compound, space group, theory, result
Sr3UZr2N6, "C2/m, #12", r2SCAN, square root of the per-axis mean-square displacement (MSD) of Sr at 0 K 0.037 Å; square root of the per-axis mean-square displacement (MSD) of U at 0 K 0.024 Å; square root of the per-axis mean-square displacement (MSD) of Zr at 0 K 0.034 Å; square root of the per-axis mean-square displacement (MSD) of N at 0 K 0.057 Å
CuCr5Se8, "F-43m, #216", r2SCAN, square root of the per-axis mean-square displacement (MSD) of Cu at 0 K 0.048 Å; square root of the per-axis mean-square displacement (MSD) of Cr at 0 K 0.044 Å; square root of the per-axis mean-square displacement (MSD) of Se at 0 K 0.042 Å
Ba3B6O11(OH)2, "Pc, #7", r2SCAN, square root of the per-axis mean-square displacement (MSD) of Ba at 0 K 0.038 Å; square root of the per-axis mean-square displacement (MSD) of H at 0 K 0.123 Å; square root of the per-axis mean-square displacement (MSD) of B at 0 K 0.052 Å; square root of the per-axis mean-square displacement (MSD) of O at 0 K 0.058 Å
Mg2CdSeS2, "Cmc21, #36", r2SCAN+rVV10, square root of the per-axis mean-square displacement (MSD) of Mg at 0 K 0.060 Å; square root of the per-axis mean-square displacement (MSD) of Cd at 0 K 0.047 Å; square root of the per-axis mean-square displacement (MSD) of Se at 0 K 0.046 Å; square root of the per-axis mean-square displacement (MSD) of S at 0 K 0.054 Å
SrNb5O8, P4/m, r2SCAN, square root of the per-axis mean-square displacement (MSD) of Sr at 0 K 0.052 Å; square root of the per-axis mean-square displacement (MSD) of Nb at 0 K 0.031 Å; square root of the per-axis mean-square displacement (MSD) of O at 0 K 0.054 Å
RbLiLa2Se4, "Cmcm, #63", r2SCAN+rVV10, square root of the per-axis mean-square displacement (MSD) of Rb at 0 K 0.055 Å; square root of the per-axis mean-square displacement (MSD) of Li at 0 K 0.088 Å; square root of the per-axis mean-square displacement (MSD) of La at 0 K 0.037 Å; square root of the per-axis mean-square displacement (MSD) of Se at 0 K 0.046 Å
MgAl(HPO4)(PO4)·2H2O, "P21, #4", r2SCAN, square root of the per-axis mean-square displacement (MSD) of Mg at 0 K 0.053 Å; square root of the per-axis mean-square displacement (MSD) of Al at 0 K 0.046 Å; square root of the per-axis mean-square displacement (MSD) of H at 0 K 0.145 Å; square root of the per-axis mean-square displacement (MSD) of P at 0 K 0.042 Å; square root of the per-axis mean-square displacement (MSD) of O at 0 K 0.064 Å
Hf2Pt2InBi, I-42d, r2SCAN, square root of the per-axis mean-square displacement (MSD) of Hf at 0 K 0.029 Å; square root of the per-axis mean-square displacement (MSD) of Pt at 0 K 0.029 Å; square root of the per-axis mean-square displacement (MSD) of In at 0 K 0.034 Å; square root of the per-axis mean-square displacement (MSD) of Bi at 0 K 0.029 Å
SrCaMgSbP, "Cmc21, #36", r2SCAN+rVV10, square root of the per-axis mean-square displacement (MSD) of Sr at 0 K 0.046 Å; square root of the per-axis mean-square displacement (MSD) of Ca at 0 K 0.053 Å; square root of the per-axis mean-square displacement (MSD) of Mg at 0 K 0.058 Å; square root of the per-axis mean-square displacement (MSD) of Sb at 0 K 0.039 Å; square root of the per-axis mean-square displacement (MSD) of P at 0 K 0.054 Å
TaRu7, "P-6m2, #187", r2SCAN, square root of the per-axis mean-square displacement (MSD) of Ta at 0 K 0.028 Å; square root of the per-axis mean-square displacement (MSD) of Ru at 0 K 0.031 Å
Ba3SmInS6, "R-3c, #167", r2SCAN+rVV10, square root of the per-axis mean-square displacement (MSD) of Ba at 0 K 0.039 Å; square root of the per-axis mean-square displacement (MSD) of Sm at 0 K 0.035 Å; square root of the per-axis mean-square displacement (MSD) of In at 0 K 0.038 Å; square root of the per-axis mean-square displacement (MSD) of S at 0 K 0.054 Å
ordered Sr0.75Ca0.25O, "Cmmm, #65", r2SCAN, square root of the per-axis mean-square displacement (MSD) of Sr at 0 K 0.038 Å; square root of the per-axis mean-square displacement (MSD) of Ca at 0 K 0.049 Å; square root of the per-axis mean-square displacement (MSD) of O at 0 K 0.061 Å
BaPt4As6, "C2/c, #15", r2SCAN, square root of the per-axis mean-square displacement (MSD) of Ba at 0 K 0.039 Å; square root of the per-axis mean-square displacement (MSD) of Pt at 0 K 0.029 Å; square root of the per-axis mean-square displacement (MSD) of As at 0 K 0.035 Å
BaAsS3, "P21/c, #14", r2SCAN+rVV10, square root of the per-axis mean-square displacement (MSD) of Ba at 0 K 0.043 Å; square root of the per-axis mean-square displacement (MSD) of As at 0 K 0.042 Å; square root of the per-axis mean-square displacement (MSD) of S at 0 K 0.059 Å
KH3Cl4, R-3c, r2SCAN, square root of the per-axis mean-square displacement (MSD) of K at 0 K 0.078 Å; square root of the per-axis mean-square displacement (MSD) of H at 0 K 0.162 Å; square root of the per-axis mean-square displacement (MSD) of Cl at 0 K 0.082 Å
BaInAlTe4, "P4/nbm, #125", r2SCAN+rVV10, square root of the per-axis mean-square displacement (MSD) of Ba at 0 K 0.045 Å; square root of the per-axis mean-square displacement (MSD) of In at 0 K 0.044 Å; square root of the per-axis mean-square displacement (MSD) of Al at 0 K 0.056 Å; square root of the per-axis mean-square displacement (MSD) of Te at 0 K 0.043 Å
YCoTeO6, "P-31c, #163", r2SCAN+U, square root of the per-axis mean-square displacement (MSD) of Y at 0 K 0.036 Å; square root of the per-axis mean-square displacement (MSD) of Co at 0 K 0.033 Å; square root of the per-axis mean-square displacement (MSD) of Te at 0 K 0.028 Å; square root of the per-axis mean-square displacement (MSD) of O at 0 K 0.052 Å
RbInS2, "I4/mcm, #140", r2SCAN+rVV10, square root of the per-axis mean-square displacement (MSD) of Rb at 0 K 0.051 Å; square root of the per-axis mean-square displacement (MSD) of In at 0 K 0.042 Å; square root of the per-axis mean-square displacement (MSD) of S at 0 K 0.056 Å
ReBr3, R-3m, r2SCAN+rVV10, square root of the per-axis mean-square displacement (MSD) of Re at 0 K 0.031 Å; square root of the per-axis mean-square displacement (MSD) of Br at 0 K 0.048 Å
tetragonal Cu2S, -, r2SCAN, square root of the per-axis mean-square displacement (MSD) of Cu at 0 K 0.051 Å; square root of the per-axis mean-square displacement (MSD) of S at 0 K 0.051 Å
yavapaiite-type BaGe(PO4)2, -, r2SCAN, square root of the per-axis mean-square displacement (MSD) of Ba at 0 K 0.039 Å; square root of the per-axis mean-square displacement (MSD) of Ge at 0 K 0.034 Å; square root of the per-axis mean-square displacement (MSD) of P at 0 K 0.038 Å; square root of the per-axis mean-square displacement (MSD) of O at 0 K 0.057 Å
CuMn2(PO4)2, P-1, r2SCAN+U, square root of the per-axis mean-square displacement (MSD) of Cu at 0 K 0.042 Å; square root of the per-axis mean-square displacement (MSD) of Mn at 0 K 0.045 Å; square root of the per-axis mean-square displacement (MSD) of P at 0 K 0.041 Å; square root of the per-axis mean-square displacement (MSD) of O at 0 K 0.058 Å
Ba3CoRu2O9, P-3m1, r2SCAN+U, square root of the per-axis mean-square displacement (MSD) of Ba at 0 K 0.034 Å; square root of the per-axis mean-square displacement (MSD) of Co at 0 K 0.040 Å; square root of the per-axis mean-square displacement (MSD) of Ru at 0 K 0.029 Å; square root of the per-axis mean-square displacement (MSD) of O at 0 K 0.057 Å
BaPr2ZnS5, I4/mcm, r2SCAN, square root of the per-axis mean-square displacement (MSD) of Ba at 0 K 0.043 Å; square root of the per-axis mean-square displacement (MSD) of Pr at 0 K 0.036 Å; square root of the per-axis mean-square displacement (MSD) of Zn at 0 K 0.045 Å; square root of the per-axis mean-square displacement (MSD) of S at 0 K 0.056 Å
3R-NbSe2, -, r2SCAN+rVV10, square root of the per-axis mean-square displacement (MSD) of Nb at 0 K 0.035 Å; square root of the per-axis mean-square displacement (MSD) of Se at 0 K 0.039 Å
LaZrF7, "P21, #4", r2SCAN, square root of the per-axis mean-square displacement (MSD) of La at 0 K 0.034 Å; square root of the per-axis mean-square displacement (MSD) of Zr at 0 K 0.036 Å; square root of the per-axis mean-square displacement (MSD) of F at 0 K 0.075 Å
LiGaBr4, "P21/c, #14", r2SCAN+rVV10, square root of the per-axis mean-square displacement (MSD) of Li at 0 K 0.114 Å; square root of the per-axis mean-square displacement (MSD) of Ga at 0 K 0.049 Å; square root of the per-axis mean-square displacement (MSD) of Br at 0 K 0.055 Å
LaCr2Al20, Fd-3m, r2SCAN, square root of the per-axis mean-square displacement (MSD) of La at 0 K 0.033 Å; square root of the per-axis mean-square displacement (MSD) of Cr at 0 K 0.040 Å; square root of the per-axis mean-square displacement (MSD) of Al at 0 K 0.056 Å
Hf2Hg, "I4/mmm, #139", r2SCAN, square root of the per-axis mean-square displacement (MSD) of Hf at 0 K 0.032 Å; square root of the per-axis mean-square displacement (MSD) of Hg at 0 K 0.037 Å
TaNiB2, Pnma, r2SCAN, square root of the per-axis mean-square displacement (MSD) of Ta at 0 K 0.026 Å; square root of the per-axis mean-square displacement (MSD) of Ni at 0 K 0.036 Å; square root of the per-axis mean-square displacement (MSD) of B at 0 K 0.053 Å
Sr3IrO6, R-3, r2SCAN, square root of the per-axis mean-square displacement (MSD) of Sr at 0 K 0.040 Å; square root of the per-axis mean-square displacement (MSD) of Ir at 0 K 0.027 Å; square root of the per-axis mean-square displacement (MSD) of O at 0 K 0.058 Å
KTlO, C2/m, r2SCAN+rVV10, square root of the per-axis mean-square displacement (MSD) of K at 0 K 0.060 Å; square root of the per-axis mean-square displacement (MSD) of Tl at 0 K 0.038 Å; square root of the per-axis mean-square displacement (MSD) of O at 0 K 0.066 Å